DFT results

| Formula | Symmetry | Case | Theory | Result |
|---|---|---|---|---|
| IrCoZrSc | F-43m | 193Ir Mössbauer spectrum | r2SCAN | δIS (Ir, rel. to Ir metal) 2.13 mm/s; quadrupole splitting (QS) at the Ir site 0.00 mm/s |
| IrMg₃ | P6₃cm | 193Ir Mössbauer spectrum | r2SCAN | δIS (Ir, rel. to Ir metal) 1.14 mm/s |
| Cu₂IrCa₃ | Pnma | 193Ir Mössbauer spectrum | r2SCAN | δIS (Ir, rel. to Ir metal) 1.96 mm/s |
| ScIrPdZn | F-43m | 193Ir Mössbauer spectrum | r2SCAN | δIS (Ir, rel. to Ir metal) 0.35 mm/s; quadrupole splitting (QS) at the Ir site 0.00 mm/s |